Task: estimate the PBEsol result for ordered Al-for-Si substitution (1 per 16 Si sites) in Si (Fd-3m, cubic) (neutral Si15Al cell of symmetry F-43m, in shear on (111) along [11-2], other stresses relaxed).
Answer: true shear stress (at 1.4% shear strain) 0.47 GPa, true shear stress (at 3.5% shear strain) 1.18 GPa, true shear stress (at 7% shear strain) 2.41 GPa, true shear stress (at 10.5% shear strain) 3.58 GPa, true shear stress (at 14% shear strain) 4.52 GPa and true shear stress (at 17.5% shear strain) 5.18 GPa

Q: What does r2SCAN+rVV10 give for a Ti atom (in Cl3Ti; bonded to 3 Cl, and to Ru of the surface) of the adsorbed product of the step TiCl4 → TiCl3* + Cl* on pristine Ru(0001) (coverage 0.99 per nm²) (remark: the product may have lower forms)?
A: The shortest bond length Ti-Cl is 2.33 Å, the longest bond length Ti-Cl is 2.38 Å, the bond length Ti-Ru (to the surface) is 2.17 Å and the height above the adsorbate-free surface's top heavy atom is 2.1 Å.

Q: What does ωB97M-V//r2SCAN+rVV10 give for the reaction Hf-O-H* + AlMe3 → Hf-O-AlMe2* + CH4 (next cycle's ligand exchange; following O-H* + HfCl4 → O-HfCl3* + HCl and then O-HfCl3* + H2O → O-HfCl2(OH)* + HCl and then O-HfCl2(OH)* + H2O → O-HfCl(OH)2* + HCl and then O-HfCl(OH)2* + H2O → O-Hf(OH)3* + HCl; the grafted Hf is bonded to one O and one OH of the surface) on α-cristobalite SiO₂(101) with 4.9 single Si-OH groups per nm² (1.63 nm² cell) (remark: r2SCAN+rVV10 missed its lab check on barriers)?
A: The activation barrier (from the adsorbed state) is 0.78 eV, the transition-state energy (relative to the separated reactants) is -0.79 eV, the reverse barrier (from the adsorbed products) is 1.52 eV and the overall barrier (largest rise from any state to a later one, desorption included) is 0.78 eV.

Task: estimate the B2GP-PLYP-D3(BJ)//ωB97X-D3(BJ) result for the gas-phase dissociative ionization e⁻ + ZrCpBr2 → ZrBr2⁺ + Cp + 2 e⁻ (remark: not checked against measurements).
Answer: thermochemical threshold energy at 0 K 12.07 eV

Task: estimate the r2SCAN+rVV10 result for the reaction [C2H5O]* + HfCl4 → Cl* + [C2H5O]HfCl3 at a full inhibitor layer of ethanol (bound by EtOH → C2H5O* + ½ H2; 5.9 per nm²), less one molecule per cell, on bare Mo(110) (1.54 nm² cell) (remark: not checked against measurements; the reference layer relaxed to a lower form; the top may be a constrained point on the way into the layer).
Answer: transition-state energy (relative to the separated reactants) 0.08 eV

Task: estimate the r2SCAN+rVV10 result for a freestanding HfO₂ membrane with (110) faces and 8 cation layers, derived from the polar oIII polymorph (Pca2_1) (polar axis c, with 2 × (O replaced by 2 F) on each face per 36 Å² cell) (remark: not checked against measurements).
Answer: mean bond length of F bound to 1 cation (at the surface) 1.89 Å, mean Bader charge of F bound to 1 cation (at the surface) -0.66 e, mean bond length of F bound to 2 cations (at the surface) 2.13 Å, mean Bader charge of F bound to 2 cations (at the surface) -0.75 e, mean bond length of F bound to 3 cations (at the surface) 2.26 Å and mean Bader charge of F bound to 3 cations (at the surface) -0.77 e

Task: estimate the r2SCAN result for substitutional Si on the O site in wurtzite BeO (P6₃mc, hexagonal) (remark: the spin is unsure; this charge state isn't settled).
Answer: local moment on the Si atom (charge +1, in its PAW sphere) 0.84 μB, local moment on the Si atom (charge 0, in its PAW sphere) 0.55 μB and local moment on the Si atom (charge -1, in its PAW sphere) 0.27 μB

Task: estimate the DD-PBE0 result for one extra H2O molecule (intact or dissociated into two OH groups) in amorphous In-Ga-Zn-O (In:Ga:Zn = 1:3:2) (at a site beside a void where it rests at charge 0 as two hydroxyls, with O bonded to Ga at 1.91 Å, Zn at 2.05 Å, and O bonded to Zn at 2.03 Å, Zn at 2.06 Å, In at 2.17 Å) (remark: a learned potential made the glass; not checked against measurements, and a related check on crystals missed; one site in one model; includes a lasting rearrangement of the glass).
Answer: energy as two hydroxyls less that as the whole molecule -1.38 eV

Task: estimate the harmonic transition-state theory on rev-vdW-DF2 result for Al(C₂H₅)₂I(ads) → Al(C₂H₅)₂(ads) + I(ads) on Al₃Sc(111) with mixed Al/Sc termination (remark: this method missed its lab check on barriers; an adsorbate has partly split; no saddle, as the path falls straight to the products).
Answer: log10 of the forward rate constant in s⁻¹ (200 °C) 11.8, log10 of the forward rate constant in s⁻¹ (300 °C) 11.9 and log10 of the forward rate constant in s⁻¹ (400 °C) 11.9

Task: estimate the r2SCAN on r2SCAN+rVV10 geometries result for an F atom (in F3Si; bonded to Si; one of 2 alike) of reacted SiF4 (split into F3Si (on Al and N) and F (on Al)) on bare AlN(10-10) (coverage 1.08 per nm²) (remark: other products may be lower).
Answer: Bader charge of F (ground state) -0.83 e, Bader charge of F (with the core hole, counting its charge) 0.00 e and adsorbate's gain of Bader electrons with the core hole (which overstates the charge transfer) 0.17

Q: What does r2SCAN give for Pt on Hf's site in HfZrO4 (Pc) (polar orthorhombic phase, Hf and Zr in alternate (001) planes, charge -2) (remark: such values missed their lab check, which had only other elements)?
A: The initial-state Zr 3d binding-energy shift from the perfect crystal (one atom 4.1 Å from the defect's centre, the higher in value of 2 sorts there) is -0.44 eV and the initial-state Zr 3d binding-energy shift from the perfect crystal (one atom 4.3 Å from the defect's centre) is -0.59 eV.

Task: estimate the PBE0-D3(BJ) result for the gas-phase reaction Ir(MeCp)(C2H4)2 → Ir(C2H4)2 + MeCp (remark: not checked against measurements).
Answer: bond dissociation enthalpy at 298 K 347.0 kJ/mol and reaction entropy at 298 K and 1 bar 207 J/(mol K)

Task: estimate the LAK on r2SCAN geometries result for an O atom (bonded to 4 In; 3.05 Å from the defect) at interstitial H (charge -1; as a hydroxyl; nearest metals Ga at 2.4 Å, In at 2.7 Å, In at 2.8 Å, In at 2.8 Å and In at 3.2 Å) in non-crystalline In-Ga oxide of metal composition In:Ga = 2:1 (remark: such values missed their lab check; a learned potential made the glass; it may ionize in a larger cell; metals trap two of the electrons, and in HSE06 such forms are almost never as stable as charge +1).
Answer: quadrupole coupling C_Q of ¹⁷O 2.81 MHz

Task: estimate the PBEsol result for As in an interstitial position in theta-Al₂O₃ (in the lowest form on its migration path) (remark: a rival form or path lies close; not checked against measurements).
Answer: lowest principal value of the elastic dipole (positive if it expands the crystal) (charge -1, Fermi level at the valence band top) 27.7 eV, middle principal value of the elastic dipole (positive if it expands the crystal) (charge -1, Fermi level at the valence band top) 30.6 eV and highest principal value of the elastic dipole (positive if it expands the crystal) (charge -1, Fermi level at the valence band top) 40.6 eV

Task: estimate the r2SCAN result for an O atom (bonded to 1 In and 2 Ga; to 1 In and 3 Ga without the defect; 2.50 Å from the defect) at interstitial H (charge -1; as H on metal; nearest metals Ga at 1.5 Å, Ga at 1.9 Å, Ga at 3.1 Å, Ga at 3.6 Å and In at 3.8 Å) in amorphous mixed oxide of indium, gallium and zinc in the atomic proportions 2:3:1 (remark: not checked against measurements; a learned potential made the glass; usually not the lowest form at this charge; includes a lasting rearrangement of the glass; without the cell's charged background, about 0.2 eV higher per unit of positive charge; with the core hole its sign may differ).
Answer: initial-state O 1s binding-energy shift (relative to its element's mean in the defect-free film) -0.03 eV and initial-state O 1s binding-energy shift (relative to the same atom without the defect) 0.23 eV

Q: What does HSE06 on r2SCAN geometries give for a Ga atom (bonded to 4 O at 1.82 to 1.88 Å) (the lower in coupling of 2 such) in a-InGaZnO₄ (low density, 4.75 g/cc) (defect-free, quenched sample 7) (remark: such values missed their lab check; a learned potential made the glass)?
A: The quadrupole coupling C_Q of ⁷¹Ga is -11.0 MHz.

Q: What does binary-encounter-Bethe (BEB) theory on Hartree-Fock orbitals with an ωB97M-V threshold give for gaseous ZnCl (name: zinc monochloride) (remark: not checked against measurements)?
A: The peak total electron-impact ionization cross section is 6.39 Å² and the electron energy at the peak of the ionization cross section is 68 eV.

Q: What does HSE06 (partly with r2SCAN force constants) + T-matrix and Boltzmann transport give for substitutional Ru on the B site in BN (F-43m, cubic) (charge +1, no free-carrier scattering, 1e20 defects/cm³) (remark: the same calculation in r2SCAN missed its lab check on dopants that give free carriers; the defect's scattering is probably a little low; from a small supercell, whose images affect the defect strongly)?
A: The reduction of the lattice thermal conductivity at 300 K is 60 % and the added thermal resistivity at 300 K is 1.6 m K/kW.

Q: What does transition-state theory on optB88-vdW//r2SCAN+rVV10 give for the reaction O-H* + Hf(NMe2)4 → O-Hf(NMe2)3* + HNMe2 (Hf(NMe2)4 = tetrakis(dimethylamido)hafnium) at a full inhibitor layer of acetylacetone (enol) (bound by Hacac + OH* → C5H7O2* + H2O; 3.1 per nm²), less one molecule per cell, on amorphous Ta₂O₅ surface with an OH density of 4.7 nm⁻² (1.27 nm² cell, gas at 10 Pa) (remark: not checked against measurements; one patch of a glass that a learned potential made; other bonds change too; the slab has a lower form; with estimated vibrations)?
A: The log10 of the net rate per site in s⁻¹, ignoring competing reactions (150 °C) is 4.1, the log10 of the net rate per site in s⁻¹, ignoring competing reactions (250 °C) is 4.1 and the log10 of the net rate per site in s⁻¹, ignoring competing reactions (350 °C) is 4.0.

Q: What does r2SCAN + T-matrix and Boltzmann transport give for Fe in an interstitial position in rutile O₂Sn (P4₂/mnm, tetragonal) (charge +3, 5 unpaired electrons, no free-carrier scattering, 1e20 defects/cm³, averaged over directions) (remark: this method missed its lab check on dopants that give free carriers; the defect's scattering is probably a little low; leaves out scattering by the defect's spin or reorientation)?
A: The lattice thermal conductivity at 200 K is 36.5 W/(m K), the lattice thermal conductivity at 400 K is 20.9 W/(m K) and the lattice thermal conductivity at 600 K is 15.0 W/(m K).

Task: estimate the harmonic transition-state theory on RPBE//rev-vdW-DF2 result for the reaction Ir(cod)* → Ir* + cod* on Ir(111) (cod: 1,5-cyclooctadiene) (remark: only an estimate, as no saddle converged).
Answer: log10 of the forward rate constant in s⁻¹ (200 °C) -11.8, log10 of the forward rate constant in s⁻¹ (300 °C) -7.2, log10 of the forward rate constant in s⁻¹ (400 °C) -4.1 and log10 of the backward rate constant in s⁻¹ (300 °C, per site at unit coverages) 12.6

Q: What does r2SCAN+rVV10 give for the reaction RuCpEt(CO)2 → Ru(C5H5)(CO)2* + Et* (RuCpEt(CO)2 = dicarbonyl(cyclopentadienyl)(ethyl)ruthenium) on Cu2O(100) with 5.6 bridging OH per nm² (a model of copper's native oxide) (1.43 nm² cell) (remark: not checked against measurements; the path runs on past a lower product)?
A: The reaction energy (from the separated reactants to the adsorbed products) is 0.29 eV.

Task: estimate the r2SCAN result for a Zn atom (bonded to 4 O; to 5 O without the defect; 2.04 Å from the defect) at an O vacancy (charge 0; the missing O was bonded to 1 Ga and 3 Zn; nearest metals Ga at 1.4 Å, Zn at 1.7 Å, Zn at 2.0 Å, Zn at 2.2 Å and In at 2.9 Å) in amorphous mixed oxide of indium, gallium and zinc in the atomic proportions 1:1:2 (remark: such values missed their lab check; a learned potential made the glass).
Answer: quadrupole coupling C_Q of ⁶⁷Zn -27.8 MHz and field-gradient asymmetry η 0.84

Task: estimate the CCSD(T)//ωB97X-D3(BJ) result for the gas-phase reaction e + SnBr₂I → SnBr₂ + I⁺ + 2e (remark: not checked against measurements).
Answer: thermochemical threshold energy at 0 K 11.04 eV